chalcopyrite zinc tin antimonide by LDA => average volume per atom 30.1 Å3/atom
GaAlSTeSe (P1, triclinic), (100) biaxial strain, ε = -0.5% by SevenNet-0+D3(BJ) (machine-learned potential) => average volume per atom 24.9 Å3/atom
Zr4GaB (P4/mcc) by PET-OMAD-S (machine-learned potential) => elastic constant C44 64.10 GPa, Poisson's ratio νH in the Hill approximation 0.311, longitudinal wave speed cL in a polycrystal 4.861 km/s, polycrystalline shear wave velocity 2.544 km/s, Debye temperature derived from elastic moduli 324.5 K
In₃PBi₂ (P4/mmm, tetragonal) by PBEsol => computed energy gap 0.00 eV
Ta₂Ir₅RuGe₄ (I4/mmm, tetragonal) by MACE-MPA-0 (machine-learned potential) => lowest zone-centre optic mode frequency (negative when imaginary) 26.36 cm⁻¹
Y₂Co₃RuGe₄ (P4̄m2, tetragonal) by SCAN => spin polarization ratio near the Fermi energy 13.57 %, maximum atom-resolved spin moment 0.679 Bohr magnetons
ordered WSe₀.₂₅Te₁.₇₅ (Pm, monoclinic) by r2SCAN+rVV10 => average volume per atom 25.2 Å3/atom
Ru₄Ag₂CuNi₅ (Cm, monoclinic), 44% unlike-species pairs, Cm ordering by HSE06 (remark: doubtful: it includes the strain energy of another functional's geometry) => formation energy 0.30 eV per atom